Computed values

Within r2SCAN ΔSCF, N on O's site next to S on O's site in alpha-quartz SiO2 (P3221) (charge -1, atom: S with 2 Si at 2.05 to 2.14 Å, part of the defect) (remark: such values missed their lab check, which had only other elements) is found to have a core-level S 2p binding-energy shift (relative to S on O's site at charge 0) of -1.35 eV, an initial-state part of the S 2p shift (relative to S on O's site at charge 0) of -1.25 eV and a final-state (screening) part of the S 2p shift (relative to S on O's site at charge 0) of -0.10 eV.

Within r2SCAN ΔSCF, the sulfur-sulfur pair (SSi–SSi) in diamond cubic silicon (charge +2, atom: S with 3 Si at 2.29 Å, part of the defect) (remark: such values missed their lab check, which had only other elements; one k-point can split like atoms by about 0.3 eV; less sure, as charge may have moved towards the hole) is found to have a core-level S 2p binding-energy shift (relative to S on Si's site at charge 0) of 0.63 eV and a final-state (screening) part of the S 2p shift (relative to S on Si's site at charge 0) of 0.44 eV.

Within PBEsol ΔSCF on r2SCAN geometries, a vacancy of Mo next to a vacancy of S in 2H-MoS2 (P63/mmc) (2H polytype, at the measured lattice, charge 0, atom: S with 2 Mo at 2.28 Å, part of the defect) (remark: such values missed their lab check, which had only other elements; less sure, as charge may have moved towards the hole) is found to have a core-level S 2p binding-energy shift (relative to the perfect crystal) of -0.01 eV.

Within r2SCAN ΔSCF, the silver-sulfur pair (AgZn–SO) in wurtzite zinc oxide (charge +3, atom: S with 2 O at 1.62 Å, 1 Ag at 2.32 Å and 1 Zn at 2.71 Å, part of the defect) (remark: such values missed their lab check, which had only other elements) is found to have a core-level S 2p binding-energy shift (relative to S on O's site at charge 0) of 5.27 eV, an initial-state part of the S 2p shift (relative to S on O's site at charge 0) of 5.27 eV and a final-state (screening) part of the S 2p shift (relative to S on O's site at charge 0) of 0.00 eV.

Hydrogen at an interstitial site (Hᵢ) in tungstenite (tungsten disulfide) (P6₃/mmc) (2H polytype, at the measured lattice, charge -1, atom: S with 1 H at 1.47 Å and 3 W at 2.42 to 2.71 Å, 1.5 Å from the defect) was studied in PBEsol ΔSCF on r2SCAN geometries (remark: such values missed their lab check, which had only other elements), where its core-level S 2p binding-energy shift (relative to the perfect crystal) equals -0.16 eV.

The sulfur-fluorine pair (S_N–Fᵢ) in wurtzite gallium nitride (P6₃mc) (charge 0, atom: S with 4 Ga at 2.17 to 2.33 Å and 1 F at 2.34 Å, part of the defect) was studied in HSE06 ΔSCF on r2SCAN geometries (remark: such values missed their lab check, which had only other elements), where its core-level S 2p binding-energy shift (relative to S on N's site at charge +1) equals -0.71 eV.

Sulfur at the silicon position (SSi) in 4H-silicon carbide (4H polytype, charge +2, on the Si site with 4 C at 1.88 to 1.89 Å, atom: S with 4 C at 1.80 Å, part of the defect) was studied in r2SCAN ΔSCF (remark: such values missed their lab check, which had only other elements), where its core-level S 2p binding-energy shift (relative to S on C's site at charge +2) equals 3.14 eV, its initial-state part of the S 2p shift (relative to S on C's site at charge +2) equals 3.34 eV and its final-state (screening) part of the S 2p shift (relative to S on C's site at charge +2) equals -0.20 eV.

Within r2SCAN ΔSCF, sulfur at the oxygen position (SO) in beta-gallium oxide (C2/m) (charge +2, on the O site with 3 Ga at 1.84 to 1.94 Å, atom: S with 1 O at 1.69 Å and 3 Ga at 2.25 to 2.68 Å, part of the defect) (remark: such values missed their lab check, which had only other elements) is found to have a core-level S 2p binding-energy shift (relative to S on O's site at charge 0) of 2.99 eV, an initial-state part of the S 2p shift (relative to S on O's site at charge 0) of 2.90 eV and a final-state (screening) part of the S 2p shift (relative to S on O's site at charge 0) of 0.09 eV.

The nitrogen-sulfur pair (NO–SO) in baddeleyite-type hafnium oxide (charge -1, on the O site with 3 Hf at 2.04 to 2.14 Å and the O site with 4 Hf at 2.14 to 2.25 Å, atom: S with 5 Hf at 2.37 to 3.18 Å and 8 O at 2.67 to 3.01 Å, part of the defect) was studied in HSE06 ΔSCF on r2SCAN geometries (remark: such values missed their lab check, which had only other elements), where its core-level S 2p binding-energy shift (relative to S on O's site at charge 0) equals -0.19 eV.